Calculated properties

r2SCAN meta-GGA run on a-In-Zn-O (cation ratio In:Zn = 1:2), O atom (bonded to 3 In; 2.98 Å from the defect) at an O vacancy holding two H (charge +2; as one H on metal and a hydroxyl; the missing O was bonded to 2 In and 2 Zn; nearest metals Zn at 1.9 Å, In at 2.4 Å, Zn at 2.7 Å, In at 2.7 Å and Zn at 3.1 Å) (remark: such values missed their lab check; a learned potential made the glass) finished: C_Q(¹⁷O) = 4.67 MHz, asymmetry parameter of the nuclear quadrupole interaction = 0.41